- MgBe12C5N2 (R-3m): r²SCAN ρ_calc 2.63 g/cm^3, decomposition energy ΔEd (compound minus competing phases) 8 meV atom⁻¹, cohesive energy (E_coh) 5.26 eV atom⁻¹
- MnFe3F10 (P2/c): r2SCAN+U formation energy -2.65 eV atom⁻¹